| Compound | Symmetry | System | Theory | Remark | Result |
|---|---|---|---|---|---|
| Co1 Ir2 Ni1 | I4/mmm | Pt substitutional on Ni (PtNi), substitution level 1/8 | PBEsol | - | density of states within about 0.4 eV of the Fermi energy 1.431 states/eV per atom; near-E_F spin polarization -11.04 %; cell spin magnetic moment 7.702 Bohr magnetons; maximum site-projected spin moment 0.884 Bohr magnetons |
| Mo5 Ta3 | Cmmm | neutral antisite Mo on the Ta sublattice (MoTa) (site 2 of 2), 32 atoms/cell | HSE06 | - | density of states within about 0.4 eV of the Fermi energy 0.446 states/eV per atom |
| Ge7 Nb10 | P-31m | neutral Ge vacancy (VGe) (6-fold site), 34 atoms/cell | LDA | - | density of states within about 0.4 eV of the Fermi energy 0.655 states/eV per atom |
| Br1 Np1 O1 | P4/nmm | - | rev-vdW-DF2 | doubtful | density of states within about 0.4 eV of the Fermi energy 1.736 states/eV per atom; near-E_F spin polarization 99.74 % |
| ordered Sr0.75Ca0.25Al2 | R3m | K substitutional on Sr (KSr) (next to 12 Al, 3 Ca and 1 Sr), substitution level 1/12 | SCAN+rVV10 | - | density of states within about 0.4 eV of the Fermi energy 0.509 states/eV per atom |
| Al3 Au8 La3 | P-1 | neutral Al vacancy (VAl) (5-fold site), 28 atoms/cell | vdW-DF2 | - | density of states within about 0.4 eV of the Fermi energy 0.558 states/eV per atom |
| C6 Nb3 Ta2 Ti3 | Pm | - | PBEsol | - | density of states within about 0.4 eV of the Fermi energy 0.413 states/eV per atom; excess enthalpy over a mechanical mixture of Cmcm Ti3TaC3 and Cmcm Nb3TaC3 -13.95 meV per atom |
| B3 Sn1 Ta4 | P63/mmc | - | HSE03 | - | density of states within about 0.4 eV of the Fermi energy 0.214 states/eV per atom |